Computed values

Within HSE06, CsCuC2 (cesium copper carbide) (space group P42/mmc, #131) is found to have a computed Eg of 2.96 eV.